Computed values

With B3LYP-D4/C-PCM, we obtain for the intermediate in the aqueous oxidation of the Si-Si bond of SiH(SiH3)(OH)-SiH3 (a cluster model of silicon) by H2O2 with F⁻ (3 further explicit waters, etchant at 1 mol/L, its parts already together, multistep oxidation; at this point: adduct) a distance between the central Si and the leaving Si of 2.363 angstrom. With r²SCAN+rVV10, we obtain for the reaction Zr-O-H* + InMe3 → Zr-O-InMe2* + CH4 (next cycle's ligand exchange; following O-H* + ZrCl4 → O-ZrCl3* + HCl and then O-ZrCl3* + H2O → O-ZrCl2(OH)* + HCl and then O-ZrCl2(OH)* + H2O → O-ZrCl(OH)2* + HCl and then O-ZrCl(OH)2* + H2O → O-Zr(OH)3* + HCl; the grafted Zr is bonded to one O and one OH of the surface) on (101) surface of α-cristobalite SiO2 with 4.9 Q³ silanols per nm² (simulation box cross-sectional area: 1.63 nm2) (remark: not checked against measurements; other bonds change too) an energy of the separated products relative to the separated reactants of -1.79 eV, a net energy change for adsorption plus surface reaction, starting from separated reactants and excluding product desorption of -1.93 eV and an energy change on desorption of the product molecule (adsorbed → gas) of 0.13 eV. With HSE06 ΔSCF on r²SCAN+rVV10 geometries, we obtain for an Al atom (in C2H6Al; bonded to 2 C, and to 2 S of the surface) of the adsorbed product of the step S-H* + AlMe3 → S-AlMe2* + CH4 on dimerized Ge(100) (2×1) fully covered by SH/H pairs, one per dimer, with the SH groups in line along one side of the row (adsorbate coverage of 0.78 per nm²) (remark: its lab check passed, but had no case like this; its calibration, in a metal, may not carry over; the product may have lower forms) an Al 2p3/2 binding energy (referenced to the vacuum level of the adsorbate-free surface, calibrated to one measured line) of 77.76 eV. Calculations on the 11 non-hydroxyl O atoms (those within 4 Å of the defect) at interstitial H (charge -1; as a hydroxyl; nearest metals Zn at 2.6 Å, In at 2.7 Å, Ga at 2.8 Å, Zn at 2.8 Å and In at 2.8 Å) in amorphous mixed oxide of indium, gallium and zinc in the atomic proportions 5:1:6 with r²SCAN (remark: not checked against measurements; a learned potential made the glass; it may ionize in a larger cell; metals trap two of the electrons, and in HSE06 such forms are almost never as stable as charge +1; without the cell's charged background, about 0.2 eV higher per unit of positive charge) yield an initial-state contribution to the mean oxygen 1s binding-energy shift from the same atoms in the absence of the defect of -0.02 eV. With r²SCAN + T-matrix and Boltzmann transport, we obtain for As_O in monoclinic hafnium oxide (space group P21/c) (threefold-coordinated O site, charge state +1, As relaxed off-site into an interstitial–vacancy-like configuration, free-carrier scattering neglected, defect concentration 1×10²⁰ cm⁻³, directionally averaged) (remark: this method missed its lab check on dopants that give free carriers; the host's anharmonic force constants fit less well than usual) a lattice thermal conductivity κL at 300 K in the mass-only approximation for defect scattering of 12.5 W m-1 K-1. Calculations on the band of the skeletal bend at CH bonded to two C and Ru (mixed with the antisymmetric Ru-C stretch of CH bonded to two C and Ru; the 3rd highest in wavenumber of 3 such; 2 modes per cell) at the reacting site after the step Ru(EtCp)2 → C14H17Ru* + H* (Ru(EtCp)2 dissociates at a C-H bond of an ethyl's CH3) on Ir(111), with a quarter layer of O in fcc hollows (2×2) (1.0 nm² cell) with r²SCAN+rVV10 (remark: the product may have lower forms) yield a proportion of the band due to the named motion of 58 %. With HSE06 on r²SCAN geometries, we obtain for an In atom (neighbours O at 2.07, 2.10, 2.17, 2.17 and 2.41 Å; nearest metal Zn at 3.06 Å; 2.32 Å from the defect) at an O vacancy (charge +2; the missing O was bonded to 2 In and 1 Ga; nearest metals Ga at 2.1 Å, In at 2.3 Å, In at 3.2 Å, In at 3.2 Å and Zn at 4.0 Å) in a-InGaZnO4 (low density, 4.75 g/cc) (remark: such values missed their lab check, which had only other elements; a learned potential made the glass; includes a lasting rearrangement of the glass) a ¹¹⁵In nuclear quadrupole coupling constant (C_Q) of 272 MHz and a quadrupole asymmetry parameter η of 0.44. Calculations on an O vacancy holding one H (charge 0; as H on metal; the missing O was bonded to 1 Ga and 3 Zn; nearest metals Zn at 1.9 Å, Zn at 2.1 Å, Ga at 2.1 Å, Zn at 3.0 Å and Ga at 3.3 Å) in amorphous Ga-Zn oxide (Ga:Zn = 1:1) with HSE06 (remark: not checked against measurements; a learned potential made the glass; the structure isn't a minimum in HSE06; it may ionize in a larger cell) yield an energy above the average of the two neighbouring charge states (positive values indicate a form that is never stable) of 0.43 eV. With r²SCAN, we obtain for 1.4×10²¹ cm⁻³ Be-doped GaAlAs2 (P-4m2 host, Al-site dopant fraction 12.5%) (ordered alloy, neutral dopants in a periodic supercell, undoped r2SCAN lattice parameters, without SOC) (remark: not checked against measurements) a hole–dopant scattering potential (rms matrix element × cell volume) for states 0.78 Å⁻¹ apart and 0.23 eV from the band edge of 30 eV Å³. Calculations on thermal ALD of ScSi on Sc/Si-terminated ScSi(010) (axes c < a < b) from Sc(Me-amd)Cp2, then SiH3Cl (doses: 10 Pa for 2 s then 100 Pa for 10 s, with 5 s purges, Me-amd: N,N'-dimethylacetamidinate) with a mean-field microkinetic model on r²SCAN+rVV10//rev-vdW-DF2 (worse than guessing on published processes) (remark: this model missed its lab check; the model has no silicide that is richer in Si; the precursor already loosens a ligand as it lands; the model has no sink for the precursor's carbon, so any that stays limits growth; no growth of ScSi, with solid SiC favoured; that may be false, as this functional puts deposition too far uphill) yield a net Sc gain per ALD cycle at a substrate temperature of 100 °C of 0.00 atoms/nm², a net Sc gain per ALD cycle at a substrate temperature of 200 °C of 0.00 atoms/nm², a net Sc gain per ALD cycle at a substrate temperature of 300 °C of 0.00 atoms/nm² and a net Sc gain per ALD cycle at a substrate temperature of 400 °C of 0.00 atoms/nm². With RPBE ΔSCF on r²SCAN+rVV10 geometries, we obtain for an N atom (bonded to 2 H and C, and to Ru of the surface) of intact adsorbed (3-aminopropyl)triethoxysilane on bare Ru(0001) surface (adsorbate coverage of 0.63 per nm²) (remark: its lab check passed, but had no case like this) a N 1s BE (vs. EF, one-point calibration to experiment) of 399.75 eV. Calculations on Os_Mg in rocksalt magnesium oxide (total magnetic moment 0 μB for q = 0 and 1 μB for q = -1) with HISS (remark: such values missed their lab check) yield a vertical optical ionization energy, electron to the conduction band, initial charge state -1 of 2.47 eV and a vertical emission energy for radiative hole capture at charge state -1 of 5.34 eV.